Calculated properties

When RaS<sub>2</sub> (C2/c, #15) is calculated with optB86b-vdW (remark: doubtful), the effective mass of electrons is 0.52 m_e.
We ran mBEEF on CsRb<sub>2</sub>MgBr<sub>5</sub> (Immm, #71) and found that its effective mass of electrons is 0.42 m_e.